First-principles data

When EuCoP2O7 (P-1) is calculated with r²SCAN+U, the P–O nearest-neighbor distance is 1.50 angstrom, the Co–O nearest-neighbor distance is 2.05 angstrom and the Eu–O nearest-neighbor distance is 2.49 angstrom. When FrMgBr3 (P6_3/mmc, hexagonal) is calculated with r²SCAN+rVV10, the Mg–Br nearest-neighbor distance is 2.67 angstrom and the Fr–Br nearest-neighbor distance is 3.82 angstrom. We ran r²SCAN on RhSbSe (Pmn2_1, orthorhombic) and found that its Rh–Se nearest-neighbor distance is 2.53 angstrom and its Rh–Sb nearest-neighbor distance is 2.58 angstrom. We ran r²SCAN on Mg5Au6Ge (Cmmm) and found that its Mg–Au nearest-neighbor distance is 2.80 angstrom and its Au–Ge nearest-neighbor distance is 2.86 angstrom. We ran r²SCAN on Cs2Am3O6 (C2/m, monoclinic) and found that its Am–O nearest-neighbor distance is 2.29 angstrom and its Cs–O nearest-neighbor distance is 3.15 angstrom. We ran r²SCAN on Ni5Sb (Cmme, orthorhombic) and found that its d_NN(Ni–Ni) is 2.43 angstrom and its Ni–Sb nearest-neighbor distance is 2.56 angstrom. When InZrS2 (R3m, rhombohedral) is calculated with r²SCAN, the Zr–S nearest-neighbor distance is 2.57 angstrom and the In–S nearest-neighbor distance is 3.31 angstrom. We ran r²SCAN on Co4Ni15Ge (P4/mmm, tetragonal) and found that its Co–Ni nearest-neighbor distance is 2.46 angstrom, its d_NN(Ni–Ni) is 2.46 angstrom and its Ni–Ge nearest-neighbor distance is 2.47 angstrom. When MnNiAu (Imm2, orthorhombic) is calculated with r²SCAN, the Mn–Ni nearest-neighbor distance is 2.55 angstrom and the Ni–Au nearest-neighbor distance is 2.70 angstrom. When Ca2IrAl3 (R-3m) is calculated with r²SCAN, the Ir–Al nearest-neighbor distance is 2.72 angstrom and the Ca–Al nearest-neighbor distance is 3.16 angstrom. We ran r²SCAN on Y2AuZn3Ga4 (P-4m2, tetragonal) and found that its Zn–Ga nearest-neighbor distance is 2.38 angstrom, its Au–Ga nearest-neighbor distance is 2.56 angstrom and its Y–Ga nearest-neighbor distance is 3.15 angstrom. When EuCuBi (P6_3/mmc, hexagonal) is calculated with r²SCAN+rVV10, the Cu–Bi nearest-neighbor distance is 2.65 angstrom and the Eu–Cu nearest-neighbor distance is 3.38 angstrom. We ran r²SCAN+rVV10 on RuC3O3Br2 (C2/m, monoclinic) and found that its C–O nearest-neighbor distance is 1.14 angstrom, its Ru–C nearest-neighbor distance is 1.88 angstrom and its Ru–Br nearest-neighbor distance is 2.57 angstrom. We ran r²SCAN on CuIn3 (P2_1/m, monoclinic) and found that its Cu–In nearest-neighbor distance is 2.74 angstrom. When Zr3Pt3ZnAl2 (Amm2, orthorhombic) is calculated with r²SCAN, the Pt–Al nearest-neighbor distance is 2.54 angstrom, the Pt–Zn nearest-neighbor distance is 2.65 angstrom and the Zr–Pt nearest-neighbor distance is 2.81 angstrom. We ran r²SCAN on PdGaSn (F-43m, cubic) and found that its Pd–Ga nearest-neighbor distance is 2.69 angstrom and its Pd–Sn nearest-neighbor distance is 2.69 angstrom.